First-principles data

Si: silicon with 3 Si added, in charge state +2, structure eb6031; PBEsol; energy relative to the initial configuration: -0.22 eV